{"compound": "rhombohedral Hg2Zn3Se4Te", "space_group": "R3m, rhombohedral", "method": "Stillinger-Weber (force field)", "minimum optical phonon frequency ω_min at the Γ point (imaginary modes negative) [cm-1]": 31.02}
{"compound": "cubic SrGeCl6", "space_group": "Fm-3m, cubic", "method": "SevenNet-0 (machine-learned potential)", "minimum optical phonon frequency ω_min at the Γ point (imaginary modes negative) [cm-1]": -34.19}
{"compound": "Ge3STe2", "space_group": "Cm", "method": "optB88-vdW", "minimum optical phonon frequency ω_min at the Γ point (imaginary modes negative) [cm-1]": 51.11}
{"compound": "monoclinic InGaCl6", "space_group": "C2, monoclinic", "method": "vdW-DF2", "minimum optical phonon frequency ω_min at the Γ point (imaginary modes negative) [cm-1]": 61.97}
{"compound": "trigonal LaBiCu2O4", "space_group": "P-3m1, trigonal", "method": "SevenNet-l3i5 (machine-learned potential)", "minimum optical phonon frequency ω_min at the Γ point (imaginary modes negative) [cm-1]": 21.88}
{"compound": "Zr2Co2GeSb", "space_group": "I-42d", "method": "MACE-MPA-0 (machine-learned potential)", "minimum optical phonon frequency ω_min at the Γ point (imaginary modes negative) [cm-1]": 93.20}
{"compound": "MgNiN", "space_group": "P4/mmm", "method": "MACE-MPA-0 (machine-learned potential)", "minimum optical phonon frequency ω_min at the Γ point (imaginary modes negative) [cm-1]": 159.7}
{"compound": "cubic Laves phase UAl2", "method": "BEEF-vdW", "remark": "doubtful", "minimum optical phonon frequency ω_min at the Γ point (imaginary modes negative) [cm-1]": 52.19}
{"compound": "monoclinic Y3Pd2Zn4", "space_group": "C2/m, monoclinic", "method": "PET-OMAD-S (machine-learned potential)", "minimum optical phonon frequency ω_min at the Γ point (imaginary modes negative) [cm-1]": 29.49}
{"compound": "trigonal Ac2SiBr2", "space_group": "P-3m1, trigonal", "method": "SevenNet-0+D3(BJ) (machine-learned potential)", "minimum optical phonon frequency ω_min at the Γ point (imaginary modes negative) [cm-1]": 51.34}
{"compound": "monoclinic Co3PdNi2", "space_group": "P2/m, monoclinic", "method": "EAM (force field)", "minimum optical phonon frequency ω_min at the Γ point (imaginary modes negative) [cm-1]": 91.75}
{"compound": "rhombohedral Ba2SBr2", "space_group": "R-3m, rhombohedral", "method": "rev-vdW-DF2", "minimum optical phonon frequency ω_min at the Γ point (imaginary modes negative) [cm-1]": 47.03}
{"compound": "HgBH5", "space_group": "C2/c", "method": "SevenNet-l3i5 (machine-learned potential)", "minimum optical phonon frequency ω_min at the Γ point (imaginary modes negative) [cm-1]": -119.2}
{"compound": "triclinic C12H14N4O6Zn", "space_group": "P-1, triclinic", "system": "1 GPa", "method": "rVV10", "minimum optical phonon frequency ω_min at the Γ point (imaginary modes negative) [cm-1]": 38.76}
{"compound": "trigonal Nb3MoN2", "space_group": "P3m1, trigonal", "method": "PBEsol", "minimum optical phonon frequency ω_min at the Γ point (imaginary modes negative) [cm-1]": 70.41}
{"compound": "Ti3Nb2Ru3", "space_group": "Cmmm", "method": "PET-OMat-S (machine-learned potential)", "minimum optical phonon frequency ω_min at the Γ point (imaginary modes negative) [cm-1]": 146.8}
{"compound": "B2NP", "system": "sheet, on the lattice of B2NAs", "method": "PBEsol", "minimum optical phonon frequency ω_min at the Γ point (imaginary modes negative) [cm-1]": 206.4}
{"compound": "tetragonal Co4NiAl5", "space_group": "P4/mmm, tetragonal", "method": "EAM (force field)", "minimum optical phonon frequency ω_min at the Γ point (imaginary modes negative) [cm-1]": 78.59}
{"compound": "CrFeB4", "space_group": "P6/mmm", "method": "PBEsol", "minimum optical phonon frequency ω_min at the Γ point (imaginary modes negative) [cm-1]": 107.7}
{"compound": "monoclinic HfZr7B4N4", "space_group": "Cm, monoclinic", "method": "PET-OMat-S (machine-learned potential)", "minimum optical phonon frequency ω_min at the Γ point (imaginary modes negative) [cm-1]": 115.9}
{"compound": "trigonal Ca2ZnO3", "space_group": "P-3m1, trigonal", "method": "rigid-ion Morse (force field)", "minimum optical phonon frequency ω_min at the Γ point (imaginary modes negative) [cm-1]": 80.21}
{"compound": "Cu5In2Sn", "space_group": "I4/mmm", "method": "PET-OMat-S (machine-learned potential)", "minimum optical phonon frequency ω_min at the Γ point (imaginary modes negative) [cm-1]": -72.32}
{"compound": "BaTaP2", "space_group": "R-3m", "method": "HSE06", "minimum optical phonon frequency ω_min at the Γ point (imaginary modes negative) [cm-1]": 78.96}
{"compound": "rhombohedral Co2Sb3", "space_group": "R-3c, rhombohedral", "method": "PET-OMat-S (machine-learned potential)", "minimum optical phonon frequency ω_min at the Γ point (imaginary modes negative) [cm-1]": 70.33}